Simulation summary

Task: estimate the PBEsol result for orthorhombic Al₃BP₃As in Pmm2 (ε_biax = -0.75% in the (001) plane).
Answer: ΔE vs. the undeformed cell 0.994 meV per atom and average in-plane stress (tensile positive) -1.162 GPa

Q: What does PET-MAD-S 1.6 (machine-learned potential) give for monoclinic CaWO₄ in P2/c (ε_biax = -1.6% in the (100) plane)?
A: The ΔE vs. the undeformed cell is 4.030 meV per atom and the average in-plane stress (tensile positive) is -3.205 GPa.